{"compound": "reaction cymene* → cyclo[C(C(CH3)2)CHCHC(CH3)CHCH]* + H* on Ru(10-11)", "system": "cymene: p-cymene", "method": "optB88-vdW//rev-vdW-DF2", "remark": "not checked against measurements", "reaction energy with each species adsorbed separately [eV]": -0.50}
{"compound": "decomposition of the SiI adsorbate to I and Si adatoms on molybdenum (110)", "method": "optB88-vdW//rev-vdW-DF2", "remark": "not checked against measurements", "reaction energy with each species adsorbed separately [eV]": -1.25}
{"compound": "amorphous SiO2 with 4.1 OH per nm²", "system": "reaction O-H* + O-InMe2* → (O)2InMe* + CH4 (later ligand exchange; following O-H* + InMe3 → O-InMe2* + CH4; the grafted In is bonded to one O of the surface), 1.45 nm² cell", "method": "rev-vdW-DF2//r²SCAN+rVV10", "remark": "not checked against measurements; one patch of a glass that a learned potential made", "reaction energy to the separated products [eV]": -0.11, "energy of reaction to the adsorbed products (desorption not included) [eV]": 0.05}